First-principles data

[DFT-HSE06] BaO3 (space group Aea2), at 5 GPa: volume = 15.5 Å³ per atom
[r2SCAN+SOC] Nb1 Si2 V2 (space group P4/mbm, no. 127): volume = 14.0 Å³ per atom
[DFT-r2SCAN] Mo4 Nb3 V1 (space group P4/mmm, no. 123): volume = 16.1 Å³ per atom
[DFT-HSE06] N6 Ti2 W3 Zr1 (space group P4/mmm, no. 123): volume = 10.1 Å³ per atom